DFT results

When the (Si(Hf) + Zr(Hf)) complex in m-HfO₂ is calculated with DFT (r2SCAN) (remark: some electrons of Si_Hf–Zr_Hf(-2) may be the host's own; some electrons of Si_Hf(-2) may be the host's own), the binding energy Eb (Si(Hf)′′ + Zr(Hf)× -> (Si(Hf)–Zr(Hf))′′, energy cost of separating the pair) is 0.04 eV.